Simulation summary

With r²SCAN, we obtain for ordered In0.25Al0.75P in P3m1 a volume of 21.8 Å³ per atom.
Calculations on Mg5 S3 Se1 Te1 in Imm2 (at 0.5 GPa) with r²SCAN yield a lattice constant a of 4.164 Å, a lattice constant b of 4.165 Å, a lattice constant c of 28.96 Å, a density of 2.806 g/cm³, a mean distance to the nearest neighbour of 2.505 Å and a shortest distance from Te to its first shell of neighbours of 2.728 Å.
Calculations on As1 Ga6 P3 Sb2 in Cm with PET-MAD-S 1.6 (machine-learned potential) yield a longitudinal speed of sound in a polycrystal of 4.925 km/s, a transverse speed of sound in a polycrystal of 2.896 km/s and an elastic Debye temperature of 334.6 K.
With N12, we obtain for Hg4 Mg1 S1 Te4 in Imm2 (-2% uniaxial strain along [001]) a volume of 32.3 Å³ per atom.
With PET-OMAD-S (machine-learned potential), we obtain for Ba1 P1 Pd1 in P6_3/mmc a bulk modulus of 72 GPa.
Calculations on Al3 As1 Cd3 Sb2 Se3 in Cm with r²SCAN yield a density of 4.856 g/cm³, a mean distance to the nearest neighbour of 2.530 Å, a lattice constant a of 7.398 Å, a lattice constant b of 12.82 Å, a lattice constant c of 7.439 Å and a β of the conventional cell of 109.3 °.
With rev-vdW-DF2, we obtain for CaAu2Al in R-3m a density of states within about 0.2 eV of the Fermi level of 0.463 states/eV per atom and a mean Fermi velocity of 7.861 10⁵ m/s.
With PBEsol, we obtain for ordered Sc0.5Al0.5N in R3m (at 4 GPa) a volume of 12.1 Å³ per atom.
Calculations on C1 Ga1 N1 Si1 in P3m1 with PBEsol yield a static dielectric constant of 10.4.
With HSE06, we obtain for Hf1 Si1 Zr1 in P6_3/mmc a computed band gap of 0.00 eV.
With HSE06, we obtain for SnGeO4 in Pmmm (+4.5% uniaxial strain along [100]) a computed smallest direct gap of 2.441 eV, an energy relative to the unstrained cell of 22.29 meV/atom and a uniaxial stress, positive in tension of 14.38 GPa.
With PBEsol, we obtain for Ba1 Pb2 Sn1 Te4 in P2/m (remark: doubtful) an electron effective mass of 0.12 electron masses.
Calculations on Br6 Ca1 Cs1 Sb1 in P312 with PET-OMAD-S (machine-learned potential) yield a volume of 41.3 Å³ per atom.
With vdW-DF2, we obtain for periclase (magnesium oxide) a computed band gap of 4.30 eV. Experimentally, it has a band gap of 7.6 eV.
Calculations on O6 Pt2 Zr1 in P-31m with AM05 yield a volume of 11.4 Å³ per atom.
Calculations on Bi4 Ge1 Mg2 Si1 in I-4 with PET-OMat-S (machine-learned potential) yield a lowest optical phonon at the zone centre (negative if imaginary) of 13.12 cm⁻¹.